DFT results

With r2SCAN meta-GGA, we obtain for BaInO3 (No. 221) an enthalpy of formation of -2.01 eV atom⁻¹.